{"compound": "orthorhombic Sc-Zr-Zn compound Sc₂Zr₃Zn₃", "space_group": "Immm", "method": "r2SCAN", "Drude plasma frequency [eV]": 2.44, "rms electron group velocity at EF [×10⁵ m/s]": 2.52, "ρλ [×10⁻¹⁶ Ω m²]": 22.4, "lowest free-carrier plasma energy [eV]": 1.67, "maximum plasma energy ħω_p [eV]": 2.90, "figure of merit ρλ along the optimal transport axis [×10⁻¹⁶ Ω m²]": 16.5}
{"compound": "orthorhombic Y-Mg-Co compound YMg₂Co", "space_group": "Cmcm", "method": "r2SCAN", "Drude plasma frequency [eV]": 2.23, "rms electron group velocity at EF [×10⁵ m/s]": 3.20, "ρλ [×10⁻¹⁶ Ω m²]": 33.5, "lowest free-carrier plasma energy [eV]": 2.01, "maximum plasma energy ħω_p [eV]": 2.39, "figure of merit ρλ along the optimal transport axis [×10⁻¹⁶ Ω m²]": 30.4}
{"compound": "trigonal Zr-Ni-Al compound Zr₂Ni₆Al", "space_group": "P-3m1", "method": "r2SCAN", "Drude plasma frequency [eV]": 3.43, "rms electron group velocity at EF [×10⁵ m/s]": 3.47, "ρλ [×10⁻¹⁶ Ω m²]": 15.6, "lowest free-carrier plasma energy [eV]": 3.18, "maximum plasma energy ħω_p [eV]": 3.89, "figure of merit ρλ along the optimal transport axis [×10⁻¹⁶ Ω m²]": 13.4}
{"compound": "orthorhombic vanadium iron silicide (V₅Fe₅Si₆)", "space_group": "Amm2", "method": "r2SCAN", "Drude plasma frequency [eV]": 1.90, "rms electron group velocity at EF [×10⁵ m/s]": 1.75, "ρλ [×10⁻¹⁶ Ω m²]": 25.6, "lowest free-carrier plasma energy [eV]": 1.63, "maximum plasma energy ħω_p [eV]": 2.31, "figure of merit ρλ along the optimal transport axis [×10⁻¹⁶ Ω m²]": 18.2}
{"compound": "SrPdCuSb2", "space_group": "P4/nmm", "method": "r2SCAN", "Drude plasma frequency [eV]": 3.95, "rms electron group velocity at EF [×10⁵ m/s]": 6.24, "ρλ [×10⁻¹⁶ Ω m²]": 20.8, "lowest free-carrier plasma energy [eV]": 2.79, "maximum plasma energy ħω_p [eV]": 4.42, "figure of merit ρλ along the optimal transport axis [×10⁻¹⁶ Ω m²]": 17.2}
{"compound": "Nb6NiRh", "space_group": "Pm-3", "method": "r2SCAN", "Drude plasma frequency [eV]": 2.78, "rms electron group velocity at EF [×10⁵ m/s]": 2.49, "ρλ [×10⁻¹⁶ Ω m²]": 18.5}
{"compound": "BaNiPtIn2", "space_group": "P4/nmm", "method": "r2SCAN", "Drude plasma frequency [eV]": 4.35, "rms electron group velocity at EF [×10⁵ m/s]": 5.44, "ρλ [×10⁻¹⁶ Ω m²]": 14.4, "lowest free-carrier plasma energy [eV]": 2.98, "maximum plasma energy ħω_p [eV]": 4.90, "figure of merit ρλ along the optimal transport axis [×10⁻¹⁶ Ω m²]": 11.2}
{"compound": "monoclinic Ca-Ir-In-Al compound Ca₂Ir₂InAl₃", "space_group": "Cm", "method": "r2SCAN", "Drude plasma frequency [eV]": 4.42, "rms electron group velocity at EF [×10⁵ m/s]": 5.81, "ρλ [×10⁻¹⁶ Ω m²]": 15.5, "lowest free-carrier plasma energy [eV]": 2.47, "maximum plasma energy ħω_p [eV]": 5.18, "figure of merit ρλ along the optimal transport axis [×10⁻¹⁶ Ω m²]": 11.7}
{"compound": "cubic Rh-Pd-Cu-In compound RhPdCuIn", "space_group": "F-43m", "method": "r2SCAN", "Drude plasma frequency [eV]": 5.23, "rms electron group velocity at EF [×10⁵ m/s]": 9.01, "ρλ [×10⁻¹⁶ Ω m²]": 16.1}
{"compound": "β-MoB", "method": "r2SCAN", "Drude plasma frequency [eV]": 6.87, "rms electron group velocity at EF [×10⁵ m/s]": 6.62, "ρλ [×10⁻¹⁶ Ω m²]": 7.29, "lowest free-carrier plasma energy [eV]": 6.10, "maximum plasma energy ħω_p [eV]": 7.66, "figure of merit ρλ along the optimal transport axis [×10⁻¹⁶ Ω m²]": 5.70}
{"compound": "SrCu3", "space_group": "P63/mmc", "method": "r2SCAN", "Drude plasma frequency [eV]": 5.13, "rms electron group velocity at EF [×10⁵ m/s]": 7.16, "ρλ [×10⁻¹⁶ Ω m²]": 14.4, "lowest free-carrier plasma energy [eV]": 2.76, "maximum plasma energy ħω_p [eV]": 5.97, "figure of merit ρλ along the optimal transport axis [×10⁻¹⁶ Ω m²]": 11.1}
{"compound": "Sc2WSi2", "space_group": "P4/mbm", "method": "r2SCAN", "Drude plasma frequency [eV]": 3.09, "rms electron group velocity at EF [×10⁵ m/s]": 3.59, "ρλ [×10⁻¹⁶ Ω m²]": 19.6, "lowest free-carrier plasma energy [eV]": 3.04, "maximum plasma energy ħω_p [eV]": 3.11, "figure of merit ρλ along the optimal transport axis [×10⁻¹⁶ Ω m²]": 19.5}